DFT results

| compound | space group | case | theory | remark | result |
|---|---|---|---|---|---|
| alpha-quartz SiO2 | P3221 | Mg on Si's site next to Sn on Si's site, charge -1, spin 1/2, about C1 symmetry | HSE06 hybrid DFT | HSE06, which gave the structure, may spread the hole too far | net spin on all the Mg atoms -0.01 electrons; net spin on all the O atoms 1.01 electrons; net spin on all the Si atoms 0.00 electrons; net spin on all the Sn atoms -0.01 electrons |
| C on Ga's site with added H near the interface of Si3N4 on the polar faces of GaN | - | Ga-face GaN(0001)/Si3N4, interface no. 1, 0.5 Å on the GaN side | HSE06 hybrid DFT | one site in one model; includes a wider rearrangement of the stack; not checked against measurements | binding energy (positive if bound) relative to a free H atom (charge +1 before and after) 2.65 eV; binding energy (positive if bound) relative to a free H atom (charge 0 before and after) 3.74 eV; binding energy (positive if bound) relative to a free H atom (charge -1 before and after) 2.91 eV; binding energy (positive if bound) relative to a free H atom (charge -2 before and after) 3.47 eV; binding energy (positive if bound) relative to a free H atom (Fermi level at the CBM of GaN) 3.19 eV |
| gas-phase dissociative electron attachment e⁻ + CoH(iPr-amd) → Co(iPr-amd) + H⁻ | - | iPr-amd: N,N'-diisopropylacetamidinato | ωB97M-V//ωB97X-D3(BJ) | not checked against measurements | thermochemical threshold energy at 0 K 2.33 eV |
| Al substituting for Ru at the RuAl(110)/Si-terminated 3C-SiC(111) coincidence interface | - | Ru-site antisite 3.2 Å from the interface, one per 1.64 nm², 13:20 cell match, 16.1° rotation, SiC strain 0.8% and -1.3% | r2SCAN meta-GGA | not checked against measurements; an idealized interface, with no sites tried inside the SiC; the host has moments that may be an artifact | segregation energy from a substitutional site in bulk RuAl (negative if bound) -0.08 eV |
| H-capped Si(111) (every first-layer Si bearing a single H) | - | ordered monolayer of the alkene C8H3F5 (Si-H* + R-CH=CH2 → Si-CH2CH2R*, R = pentafluorophenyl), molecular coverage 2.61 nm⁻², 1 per periodic cell | BEEF-vdW on rev-vdW-DF2 geometries | not checked against measurements | reaction energy per molecule (from the uncoated surface and the gas, negative if favourable) -1.51 eV |
| clean copper (100) surface | - | ordered monolayer of the amine C6H7N (R-NH2 → RNH2*, R = phenyl), molecular coverage 3.94 nm⁻², 2 per periodic cell | rev-vdW-DF2 | this kind of calculation missed its lab check; such changes were mostly too negative; not every molecule is bonded to the surface | change in work function on coating -1.16 eV |
| gallium arsenide | - | Vac(As)–H(i) pair, charge +2, C3v symmetry, local vibrational mode: the highest of 2, mainly a stretch of Ga-H | RPBE at r2SCAN's lattice | - | harmonic wavenumber (64-site cell, one k-point) 1519 cm-1 |
| atomic sulfur (one atom) on free-standing pristine ML 1H-WSe2 | - | - | HSE06-D3(BJ) on r2SCAN+rVV10 geometries | r2SCAN+rVV10 missed the one such barrier measured; bonds of the sheet break open; the guest pulls one of the sheet's atoms from its place; partly strain, at r2SCAN+rVV10's lattice constant | energy relative to the free atom (at the transition state for passing through) 2.50 eV |